Calculated properties

PBEsol gives Zr–Si vacancy pair in Si1 Zr1 (No. 63) (remark: the same calculation in r2SCAN missed its lab check on diffusion in compounds) a migration barrier (along a) of 1.91 eV, an activation energy of diffusion, formation plus migration (along a, stoichiometric crystal at 300 °C) of 6.18 eV, a migration barrier (along c) of 1.91 eV and an activation energy of diffusion, formation plus migration (along c, stoichiometric crystal at 300 °C) of 6.18 eV. PBEsol predicts that diffusion of the O self-interstitial along the (101) twin boundary in monoclinic ZrO2 (charge -2) (remark: not checked against measurements; no finite-size charge correction) has a migration barrier (along [010]) of 0.67 eV, a migration barrier (along [-101]) of 0.53 eV and a migration barrier in the easiest direction minus the bulk's of 0.33 eV. RPBE on r²SCAN geometries gives Co migration by the interstitial mechanism in Ta2AlC (P63/mmc) (remark: not checked against measurements) a migration barrier (within the (001) plane) of 0.70 eV, a upper bound on the migration barrier (in all three dimensions) of 6.17 eV and a solution energy at the highest saddle (against bulk Co) of 1.37 eV. PBEsol on r²SCAN geometries predicts that vacancy-mediated Zn diffusion in Al1 Ni1 (No. 221) (on Ni's site, paired with a vacancy of Ni) (remark: not checked against measurements; an upper bound; activation energies built on it missed their lab check) has a migration barrier (in all three dimensions) of 2.71 eV and a top of the highest hop in which the guest moves (above the lowest guest-vacancy pair) of 1.35 eV. RPBE gives Va_Au-mediated Cu_Au diffusion in face-centered cubic Au (path: the lowest for long-range travel) a migration barrier of 0.49 eV. r2SCAN predicts that the Al adatom on the terminating Al layer of I4/mmm-phase Al4Ca(112) (ideal cut, lowest-energy termination) (remark: this method missed its lab check on pure metals' adatoms) has a migration barrier (along [-110]) of 0.75 eV, an activation energy of diffusion, formation plus migration (along [-110], stoichiometric crystal at 300 °C) of 1.29 eV, a migration barrier (across [-110]) of 0.95 eV and an activation energy of diffusion, formation plus migration (across [-110], stoichiometric crystal at 300 °C) of 1.49 eV. r2SCAN predicts that interstitial Hf (Hf_i) diffusion in β-Si3N4 (path: the lowest for long-range travel along one line, charge +2) (remark: not checked against measurements) has a migration barrier of 0.65 eV and a migration volume (positive if pressure raises the barrier) of -0.4 Å³. PBEsol gives aluminum-on-lithium-site plus lithium monovacancy pair in Al3 Li1 (No. 221) (remark: the same calculation in r2SCAN missed its lab check on diffusion in compounds) a migration barrier of 1.15 eV, an activation energy of diffusion, formation plus migration (stoichiometric crystal at 300 °C) of 2.05 eV and a migration barrier counted from the lowest metastable state on its path of 0.76 eV. optB86b-vdW on r²SCAN geometries gives vacancy-mediated Cu diffusion in W (No. 223) (on W's site, paired with a vacancy of W) (remark: not checked against measurements) a migration barrier (in all three dimensions) of 2.84 eV, a top of the highest hop in which the guest moves (above the lowest guest-vacancy pair) of 2.44 eV and a solute-vacancy binding energy (positive if they attract) of 0.13 eV. RPBE gives an Al interstitial in Al1 Rh1 (No. 221) (remark: the same calculation in r2SCAN missed its lab check on diffusion in compounds; a lower path may exist) a migration barrier of 0.26 eV and an activation energy of diffusion, formation plus migration (stoichiometric crystal at 300 °C) of 7.36 eV. r2SCAN gives the Al adatom on Al-terminated D513 Cu2Al3(0001) (ideal cut) (remark: this method missed its lab check on pure metals' adatoms; another, rearranged cut of this plane is lower; this ideal face wouldn't be stable in equilibrium) a migration barrier of 0.99 eV. RPBE gives Al–Mo vacancy pair in Al5 Mo1 (No. 167) (remark: the same calculation in r2SCAN missed its lab check on diffusion in compounds; a lower path may exist) a migration barrier (in the basal plane) of 3.39 eV and an activation energy of diffusion, formation plus migration (in the basal plane, stoichiometric crystal at 300 °C) of 5.11 eV.